Calculated properties

Calculations on N-bonded H_i⁺ at the (21-30) 180° domain wall in w-AlN (array of kinks spaced 2.5 cells apart on an IDB*, wall moves as the kinks move, defect of charge +1, wall area 123 Å²/defect) with HSE06 on r2SCAN+rVV10 geometries (remark: not checked against measurements; a lower path may be missing; uncorrected for its images' field, which can attract the wall) yield a migration barrier for the domain-wall step through the defect, easier direction of 0.977 eV, a ΔE‡ of the domain-wall step through the defect, harder direction of 0.978 eV, an overall energy barrier for the domain wall to pass the defect, easier direction of 2.037 eV and a highest overall energy barrier for domain-wall motion past the defect in the harder direction of 2.099 eV.

With PBEsol on r2SCAN+rVV10 geometries, we obtain for 180° domain wall on (010) in ferroelectric orthorhombic Pca2_1 ZrO2 with Ce substituted for Zr at the wall (Pbca-like wall, tetragonal mode reversed, polar layers in registry, charge state 0, defect at (0, 0, 0) in the nonpolar parent cell, one defect per 54 Å² of wall, wall motion with O passing through the cation plane) (remark: not checked against measurements) a migration barrier for the domain-wall step through the defect, easier direction of 0.714 eV, a ΔE‡ of the domain-wall step through the defect, harder direction of 0.755 eV, an overall energy barrier for the domain wall to pass the defect, easier direction of 0.741 eV, a highest overall energy barrier for domain-wall motion past the defect in the harder direction of 0.755 eV and a clean-wall barrier for an equal wall area of 0.650 eV.

With HSE06 on r2SCAN+rVV10 geometries, we obtain for Yb replacing Ga at the 180° (21-30) DW in wurtzite-phase GaN (array of kinks spaced 2.5 cells apart on an IDB*, wall moves as the kinks move, defect of charge 0, wall area 87 Å²/defect) (remark: not checked against measurements) a migration barrier for the domain-wall step through the defect, easier direction of 0.880 eV, a ΔE‡ of the domain-wall step through the defect, harder direction of 0.893 eV, an overall energy barrier for the domain wall to pass the defect, easier direction of 1.247 eV, a highest overall energy barrier for domain-wall motion past the defect in the harder direction of 1.323 eV and a clean-wall barrier for an equal wall area of 1.137 eV.